Calculated properties

## La3HfBi5 (P6_3/mcm, #193)
r2SCAN, intrinsic part, bands filled at 300 K results
r²SCAN intrinsic SHC for a spin current polarized along its flow direction: 192 ħ/e S/cm
spin Hall conductivity (r2SCAN): 169 ħ/e S/cm

## Hf4S (P2/c, #13)
r2SCAN, intrinsic part, bands filled at 300 K results
r²SCAN intrinsic SHC for a spin current polarized along its flow direction: 84 ħ/e S/cm
spin Hall conductivity (r2SCAN): -116 ħ/e S/cm